Formula, Case, Theory, Remark, "eff. coordination no., cation layer 7 from the positive-polarization side", "eff. coordination no., cation layer 8 from the positive-polarization side"
polar o-phase (Pca21) Hf0.5Zr0.5O2 (001) film with 8 layers of metal ions and vacuum on both sides, "clean slab, c as the polar axis, Hf layers alternating with Zr layers, sides named by the initial, as-cut polarization", r2SCAN+rVV10, "not checked against measurements; the film left that phase as it relaxed, and what it became depends on the search", 5.8, 4.8
a free-standing (101) film of 8 cation layers cut from polar orthorhombic (Pca21) ZrO2, "polar axis c, with 2 × (F⁻ added on the positive face and O replaced by F on the negative face) per 37 Å² cell", r2SCAN+rVV10, not checked against measurements, 6.4, 5.1
polar o-phase (Pca21) HfO2 (011) film with 8 layers of metal ions and vacuum on both sides, "polar axis [001], H2O-covered surfaces (2 H2O/37 Å² each)", r2SCAN+rVV10, not checked against measurements, 6.5, 6.4